First-principles data

According to r²SCAN+rVV10 shifted to the HSE06 gap, GaHTe [Cm] has a calculated absorption onset relative to the band gap of 0.88 eV, a direct absorption edge (α = 10 μm⁻¹) of 3.17 eV, a direct absorption coefficient at 589 nm of 0.00 per μm and an ideal PCE at 0.5 μm absorber thickness (direct transitions only) of 5.5 %.
At the r²SCAN level, SnAg₂Sr₃ [Cmmm] shows a density of states at the Fermi level with spin-orbit coupling of 0.34 per eV per atom.